DFT results

Formula & Space group & Theory & Remark & ω$_{max}$(Γ) [cm-1] \\
\hline
ordered NbW$_{0.25}$Mo$_{0.75}$ & #123 & PET-MAD-S 1.6 (machine-learned potential) & without LO-TO splitting & 226 \\
Mo2BGa & P63/mmc & PET-OMat-S (machine-learned potential) & without LO-TO splitting & 652 \\
BaAg$_{2}$Si$_{2}$ & #139 & HSE06 & without LO-TO splitting & 377 \\
InSb$_{2}$O$_{4}$Br & #123 & PBEsol & without LO-TO splitting & 546 \\
TiGe$_{2}$C$_{3}$ & #186 & r²SCAN & without LO-TO splitting & 771 \\
CdZn2SeTe2 & P3m1 & r²SCAN & without LO-TO splitting & 215 \\
SrAg$_{5}$Zn & #119 & SevenNet-l3i5 (machine-learned potential) & without LO-TO splitting & 173 \\
Pt$_{7}$Ni$_{2}$ & #162 & PET-OMat-S (machine-learned potential) & without LO-TO splitting & 202 \\
NaAlSbH & #186 & PBEsol & without LO-TO splitting & 1608 \\
Sn$_{2}$GeS$_{2}$Se$_{4}$ & #156 & rVV10 & without LO-TO splitting & 297 \\
Rh$_{2}$PdZn$_{3}$ & #123 & MACE-MPA-0 (machine-learned potential) & without LO-TO splitting & 193 \\
ZrV$_{4}$W & #216 & MACE-MPA-0 (machine-learned potential) & without LO-TO splitting & 280 \\